MoNi6V (space group Pmm2) by r2SCAN meta-GGA => mean Bader basin volume (V) 9.2 Å³, mean Bader basin volume (Mo) 12.7 Å³, mean Bader basin volume (Ni) 11.3 Å³